ordered Cd0.6Zn0.4S0.6Te0.3Se0.1 (P1); PBEsol; V/N: 25.2 Å^3/atom
Cs2MnHF5 (I4mm); PBEsol; V/N: 19.1 Å^3/atom